First-principles data

gaseous YCl2(NMe2) (name: dichloro(dimethylamido)yttrium) was studied in binary-encounter-Bethe (BEB) theory on Hartree-Fock orbitals with an ωB97M-V threshold (remark: not checked against measurements), where its 10 eV total electron ionisation (EI) cross-section equals 0.256 Å², its 12 eV total electron ionisation (EI) cross-section equals 0.623 Å², its 15 eV total electron ionisation (EI) cross-section equals 2.80 Å², its 20 eV total electron ionisation (EI) cross-section equals 6.96 Å², its 30 eV total electron ionisation (EI) cross-section equals 12.5 Å² and its 50 eV total electron ionisation (EI) cross-section equals 17.0 Å². gaseous V(NtBu)Br3 (name: tribromo(tert-butylimido)vanadium) was studied in binary-encounter-Bethe (BEB) theory on Hartree-Fock orbitals with an ωB97M-V threshold (remark: not checked against measurements; its ionization threshold is unsure), where its 10 eV total electron ionisation (EI) cross-section equals 0.0553 Å², its 12 eV total electron ionisation (EI) cross-section equals 0.835 Å², its 15 eV total electron ionisation (EI) cross-section equals 3.76 Å², its 20 eV total electron ionisation (EI) cross-section equals 9.81 Å², its 30 eV total electron ionisation (EI) cross-section equals 18.0 Å² and its 50 eV total electron ionisation (EI) cross-section equals 24.6 Å². Within binary-encounter-Bethe (BEB) theory on Hartree-Fock orbitals with an ωB97M-V threshold, gaseous BMe3(NHMe2) (name: (dimethylamine)trimethylboron) (remark: not checked against measurements) is found to have a 10 eV total electron ionisation (EI) cross-section of 0.178 Å², a 12 eV total electron ionisation (EI) cross-section of 0.809 Å², a 15 eV total electron ionisation (EI) cross-section of 2.44 Å², a 20 eV total electron ionisation (EI) cross-section of 6.71 Å², a 30 eV total electron ionisation (EI) cross-section of 13.1 Å² and a 50 eV total electron ionisation (EI) cross-section of 18.4 Å². gaseous RhI2 (name: rhodium diiodide) was studied in binary-encounter-Bethe (BEB) theory on Hartree-Fock orbitals with an ωB97M-V threshold (remark: not checked against measurements; a ground state's spin is unsure), where its 10 eV total electron ionisation (EI) cross-section equals 0.103 Å². Within binary-encounter-Bethe (BEB) theory on G0W0 levels//ωB97X-D3(BJ), gaseous Se(OMe) (name: methoxoselenium) (remark: not checked against measurements) is found to have a 10 eV total electron ionisation (EI) cross-section of 0.222 Å², a 12 eV total electron ionisation (EI) cross-section of 0.804 Å², a 15 eV total electron ionisation (EI) cross-section of 1.86 Å², a 20 eV total electron ionisation (EI) cross-section of 3.75 Å², a 30 eV total electron ionisation (EI) cross-section of 6.47 Å² and a 50 eV total electron ionisation (EI) cross-section of 8.61 Å². Within binary-encounter-Bethe (BEB) theory on G0W0 levels//ωB97X-D3(BJ), gaseous ZnMe2(thf) (name: dimethyl(tetrahydrofuran)zinc) (remark: not checked against measurements) is found to have a 10 eV total electron ionisation (EI) cross-section of 0.188 Å², a 12 eV total electron ionisation (EI) cross-section of 0.774 Å², a 15 eV total electron ionisation (EI) cross-section of 2.90 Å², a 20 eV total electron ionisation (EI) cross-section of 7.43 Å², a 30 eV total electron ionisation (EI) cross-section of 14.4 Å² and a 50 eV total electron ionisation (EI) cross-section of 20.4 Å². gaseous OsOF (name: fluorooxoosmium) was studied in binary-encounter-Bethe (BEB) theory on G0W0 levels//ωB97X-D3(BJ) (remark: not checked against measurements), where its 10 eV total electron ionisation (EI) cross-section equals 0.0913 Å², its 12 eV total electron ionisation (EI) cross-section equals 0.654 Å², its 15 eV total electron ionisation (EI) cross-section equals 1.50 Å², its 20 eV total electron ionisation (EI) cross-section equals 3.24 Å², its 30 eV total electron ionisation (EI) cross-section equals 5.69 Å² and its 50 eV total electron ionisation (EI) cross-section equals 7.79 Å². gaseous FeI2(CO) (name: carbonyldiiodoiron) was studied in binary-encounter-Bethe (BEB) theory on Hartree-Fock orbitals with an ωB97M-V threshold (remark: not checked against measurements; its ionization threshold is unsure), where its 10 eV total electron ionisation (EI) cross-section equals 0.0352 Å². gaseous SiF2(SMe) (name: difluoro(methanethiolato)silicon) was studied in binary-encounter-Bethe (BEB) theory on G0W0 levels//ωB97X-D3(BJ) (remark: not checked against measurements), where its 10 eV total electron ionisation (EI) cross-section equals 0.0863 Å², its 12 eV total electron ionisation (EI) cross-section equals 0.548 Å², its 15 eV total electron ionisation (EI) cross-section equals 1.54 Å², its 20 eV total electron ionisation (EI) cross-section equals 3.78 Å², its 30 eV total electron ionisation (EI) cross-section equals 7.44 Å² and its 50 eV total electron ionisation (EI) cross-section equals 10.6 Å². gaseous Me2SO (name: dimethyl sulfoxide) was studied in binary-encounter-Bethe (BEB) theory on G0W0 levels//ωB97X-D3(BJ) (remark: not checked against measurements), where its 10 eV total electron ionisation (EI) cross-section equals 0.101 Å², its 12 eV total electron ionisation (EI) cross-section equals 0.494 Å², its 15 eV total electron ionisation (EI) cross-section equals 1.32 Å², its 20 eV total electron ionisation (EI) cross-section equals 3.68 Å², its 30 eV total electron ionisation (EI) cross-section equals 7.35 Å² and its 50 eV total electron ionisation (EI) cross-section equals 10.5 Å². gaseous Bi(OtBu)3 (name: tris(tert-butoxo)bismuth) was studied in binary-encounter-Bethe (BEB) theory on G0W0 levels//ωB97X-D3(BJ) (remark: not checked against measurements), where its 10 eV total electron ionisation (EI) cross-section equals 0.217 Å², its 12 eV total electron ionisation (EI) cross-section equals 1.41 Å², its 15 eV total electron ionisation (EI) cross-section equals 5.86 Å², its 20 eV total electron ionisation (EI) cross-section equals 16.2 Å², its 30 eV total electron ionisation (EI) cross-section equals 31.0 Å² and its 50 eV total electron ionisation (EI) cross-section equals 43.1 Å². Within binary-encounter-Bethe (BEB) theory on G0W0 levels//ωB97X-D3(BJ), gaseous SCl (name: sulfur monochloride) (remark: not checked against measurements) is found to have a 10 eV total electron ionisation (EI) cross-section of 0.0261 Å², a 12 eV total electron ionisation (EI) cross-section of 0.425 Å², a 15 eV total electron ionisation (EI) cross-section of 1.26 Å², a 20 eV total electron ionisation (EI) cross-section of 3.04 Å², a 30 eV total electron ionisation (EI) cross-section of 5.31 Å² and a 50 eV total electron ionisation (EI) cross-section of 6.96 Å². gaseous InEt3 (name: triethylindium) was studied in binary-encounter-Bethe (BEB) theory on G0W0 levels//ωB97X-D3(BJ) (remark: not checked against measurements), where its 10 eV total electron ionisation (EI) cross-section equals 0.519 Å², its 12 eV total electron ionisation (EI) cross-section equals 1.26 Å², its 15 eV total electron ionisation (EI) cross-section equals 3.85 Å², its 20 eV total electron ionisation (EI) cross-section equals 9.23 Å², its 30 eV total electron ionisation (EI) cross-section equals 16.8 Å² and its 50 eV total electron ionisation (EI) cross-section equals 22.7 Å². gaseous SiCl2(AsH3) (name: (arsine)dichlorosilicon) was studied in binary-encounter-Bethe (BEB) theory on G0W0 levels//ωB97X-D3(BJ) (remark: not checked against measurements), where its 10 eV total electron ionisation (EI) cross-section equals 0.321 Å², its 12 eV total electron ionisation (EI) cross-section equals 1.13 Å², its 15 eV total electron ionisation (EI) cross-section equals 3.49 Å², its 20 eV total electron ionisation (EI) cross-section equals 7.67 Å², its 30 eV total electron ionisation (EI) cross-section equals 12.8 Å² and its 50 eV total electron ionisation (EI) cross-section equals 16.1 Å². gaseous InMe2(OAc) (name: (acetato)dimethylindium) was studied in binary-encounter-Bethe (BEB) theory on G0W0 levels//ωB97X-D3(BJ) (remark: not checked against measurements), where its 10 eV total electron ionisation (EI) cross-section equals 0.0257 Å², its 12 eV total electron ionisation (EI) cross-section equals 0.595 Å², its 15 eV total electron ionisation (EI) cross-section equals 2.15 Å², its 20 eV total electron ionisation (EI) cross-section equals 6.09 Å², its 30 eV total electron ionisation (EI) cross-section equals 11.9 Å² and its 50 eV total electron ionisation (EI) cross-section equals 17.2 Å². Within binary-encounter-Bethe (BEB) theory on G0W0 levels//ωB97X-D3(BJ), gaseous NI3 (name: nitrogen triiodide) (remark: not checked against measurements) is found to have a 10 eV total electron ionisation (EI) cross-section of 0.395 Å², a 12 eV total electron ionisation (EI) cross-section of 2.45 Å², a 15 eV total electron ionisation (EI) cross-section of 5.77 Å², a 20 eV total electron ionisation (EI) cross-section of 10.3 Å², a 30 eV total electron ionisation (EI) cross-section of 15.5 Å² and a 50 eV total electron ionisation (EI) cross-section of 18.4 Å². gaseous SiF2(OtBu) (name: (tert-butoxo)difluorosilicon) was studied in binary-encounter-Bethe (BEB) theory on G0W0 levels//ωB97X-D3(BJ) (remark: not checked against measurements), where its 10 eV total electron ionisation (EI) cross-section equals 0.0474 Å², its 12 eV total electron ionisation (EI) cross-section equals 0.239 Å², its 15 eV total electron ionisation (EI) cross-section equals 1.23 Å², its 20 eV total electron ionisation (EI) cross-section equals 4.56 Å², its 30 eV total electron ionisation (EI) cross-section equals 10.2 Å² and its 50 eV total electron ionisation (EI) cross-section equals 15.5 Å². Within binary-encounter-Bethe (BEB) theory on G0W0 levels//ωB97X-D3(BJ), gaseous GeHCl (name: chlorogermylene) (remark: not checked against measurements) is found to have a 10 eV total electron ionisation (EI) cross-section of 0.0579 Å², a 12 eV total electron ionisation (EI) cross-section of 0.474 Å², a 15 eV total electron ionisation (EI) cross-section of 1.84 Å², a 20 eV total electron ionisation (EI) cross-section of 3.87 Å², a 30 eV total electron ionisation (EI) cross-section of 6.33 Å² and a 50 eV total electron ionisation (EI) cross-section of 7.83 Å². Within binary-encounter-Bethe (BEB) theory on G0W0 levels//ωB97X-D3(BJ), gaseous AsHF (name: fluorohydridoarsenic) (remark: not checked against measurements) is found to have a 10 eV total electron ionisation (EI) cross-section of 0.0603 Å², a 12 eV total electron ionisation (EI) cross-section of 0.287 Å², a 15 eV total electron ionisation (EI) cross-section of 0.832 Å², a 20 eV total electron ionisation (EI) cross-section of 1.93 Å², a 30 eV total electron ionisation (EI) cross-section of 3.57 Å² and a 50 eV total electron ionisation (EI) cross-section of 4.88 Å². gaseous AlPhCl (name: chloro(phenyl)aluminium) was studied in binary-encounter-Bethe (BEB) theory on G0W0 levels//ωB97X-D3(BJ) (remark: not checked against measurements), where its 10 eV total electron ionisation (EI) cross-section equals 0.482 Å², its 12 eV total electron ionisation (EI) cross-section equals 1.57 Å², its 15 eV total electron ionisation (EI) cross-section equals 4.28 Å², its 20 eV total electron ionisation (EI) cross-section equals 9.04 Å², its 30 eV total electron ionisation (EI) cross-section equals 15.5 Å² and its 50 eV total electron ionisation (EI) cross-section equals 20.2 Å². gaseous CrO (name: chromium monoxide) was studied in binary-encounter-Bethe (BEB) theory on G0W0 levels//ωB97X-D3(BJ) (remark: not checked against measurements), where its 10 eV total electron ionisation (EI) cross-section equals 0.272 Å², its 12 eV total electron ionisation (EI) cross-section equals 0.694 Å², its 15 eV total electron ionisation (EI) cross-section equals 1.63 Å², its 20 eV total electron ionisation (EI) cross-section equals 2.90 Å², its 30 eV total electron ionisation (EI) cross-section equals 4.44 Å² and its 50 eV total electron ionisation (EI) cross-section equals 5.73 Å². gaseous ScCl2(NEt2) (name: dichloro(diethylamido)scandium) was studied in binary-encounter-Bethe (BEB) theory on G0W0 levels//ωB97X-D3(BJ) (remark: not checked against measurements), where its 10 eV total electron ionisation (EI) cross-section equals 0.204 Å², its 12 eV total electron ionisation (EI) cross-section equals 0.949 Å², its 15 eV total electron ionisation (EI) cross-section equals 3.92 Å², its 20 eV total electron ionisation (EI) cross-section equals 9.49 Å², its 30 eV total electron ionisation (EI) cross-section equals 17.3 Å² and its 50 eV total electron ionisation (EI) cross-section equals 23.4 Å². Within binary-encounter-Bethe (BEB) theory on G0W0 levels//ωB97X-D3(BJ), gaseous MoHF (name: fluorohydridomolybdenum) (remark: not checked against measurements) is found to have a 10 eV total electron ionisation (EI) cross-section of 0.223 Å², a 12 eV total electron ionisation (EI) cross-section of 0.812 Å², a 15 eV total electron ionisation (EI) cross-section of 1.87 Å², a 20 eV total electron ionisation (EI) cross-section of 3.59 Å², a 30 eV total electron ionisation (EI) cross-section of 5.64 Å² and a 50 eV total electron ionisation (EI) cross-section of 7.17 Å². gaseous PMe2(NEt2) (name: (diethylamino)dimethylphosphine) was studied in binary-encounter-Bethe (BEB) theory on G0W0 levels//ωB97X-D3(BJ) (remark: not checked against measurements), where its 10 eV total electron ionisation (EI) cross-section equals 0.616 Å², its 12 eV total electron ionisation (EI) cross-section equals 1.41 Å², its 15 eV total electron ionisation (EI) cross-section equals 3.79 Å², its 20 eV total electron ionisation (EI) cross-section equals 9.43 Å², its 30 eV total electron ionisation (EI) cross-section equals 17.5 Å² and its 50 eV total electron ionisation (EI) cross-section equals 23.8 Å².